Si–N bond cleavage by aqueous HF2⁻ in the silicon nitride cluster model SiF3-NHSi(NH2)3, 3 extra explicit H2O, [etchant] = 1 M, associative pathway | ωB97M-V/C-PCM//B3LYP-D4 (remark: this method missed its lab check) | relative free energy ΔG of the adduct INT3 at 25 °C with the separated reactants as reference: -73.2 kJ mol⁻¹ | ΔG(isolated reactants → Si–N cleavage TS4) at 25 °C: -36.4 kJ mol⁻¹ | free energy of the product complex with respect to the isolated reactants at 25 °C: -74.5 kJ mol⁻¹
interstitial Ni in amorphous Si2N2O, charge q = 0, average of all cells | r2SCAN+rVV10 on r2SCAN geometries (remark: not checked against measurements; a learned potential made the glass) | migration energy barrier to a distance of 10 Å, referenced to the lowest site: 2.33 eV
2H-MoSe2 (P63/mmc) with Br on 2.08% of the Se sites (6.7×10²⁰ cm⁻³), bulk layered crystal, periodic array of neutral dopants, at the undoped r2SCAN+rVV10 lattice, no spin-orbit coupling | HSE06 on r2SCAN+rVV10 geometries (remark: this method missed its lab check; its carriers are neither clearly free nor bound) | computed E_g(doped) − E_g(undoped), taken between host-like band edges: -0.043 eV
amorphous gallium-zinc oxide (1:5 Ga:Zn), Zn atom (bonded to 4 O; 2.55 Å from the defect) at interstitial H (charge +1; as a hydroxyl; nearest metals Zn at 2.5 Å, Ga at 2.5 Å, Zn at 2.5 Å, Zn at 2.6 Å and Zn at 2.7 Å) | HSE06 on r2SCAN geometries (remark: such values missed their lab check; a learned potential made the glass) | zinc-67 quadrupolar coupling C_Q: 24.3 MHz
SiH3N(CH3)2 on the Si-terminated (110) surface of Mo3Si precovered with 7.4 Br/nm², slab area 1.35 × 10⁻¹⁴ cm² per cell | RPBE//rev-vdW-DF2 (remark: a rough estimate, and no saddle; the path's top lies elsewhere) | barrier to passage of the molecule through the surface layer, measured from the gas phase: 2.11 eV
W [Im-3m], ordered alloy with Li on 1 of 16 W sites, neutral W15Li cell of symmetry Pm-3m, in tension along [100], other stresses relaxed | r²SCAN | volume change at 1% tensile strain: 0.4 % | volume change at 2.5% tensile strain: 1.1 % | volume change at 5% tensile strain: 2.1 % | volume change at 7.5% tensile strain: 3.1 % | volume change at 10% tensile strain: 3.9 % | volume change at 12.5% tensile strain: 4.4 %
sapphire (Al2O3), complex formed by a hydrogen interstitial defect and substitutional gallium on the aluminum site (H_i–Ga_Al), spin magnetic moments of 0 and 1 μB in charge states -1 and -2, respectively | HSE06 (remark: such energies were too low in their lab check) | vertical absorption energy for exciting an electron from the defect at charge -2 to the conduction band: 1.96 eV | vertical emission energy for radiative hole capture at charge state -2: 6.15 eV
an N vacancy with added H near the interface of Si3N4 on the polar faces of GaN, 6.0 Å into the GaN from interface 2, the N face, (000-1), of GaN against Si3N4 | HISS (remark: one site in one model; the passivant doesn't stay bonded at the defect; not checked against measurements) | E_bind of H (isolated-atom reference, positive = stable against loss of the atom), same charge +2 with and without the atom: 3.44 eV | E_bind(H) (relative to the isolated atom, ε_F at the VBM of GaN, positive if exothermic): 2.71 eV | energy released on binding a free H atom with the Fermi level in the middle of the GaN band gap: 2.11 eV